At the r2SCAN level, barium oxide (BaO₂) [C2/c, #15] shows a per-axis rms displacement of Ba atoms from equilibrium at 0 K of 0.037 angstrom and a per-axis rms displacement of O atoms from equilibrium at 0 K of 0.071 angstrom.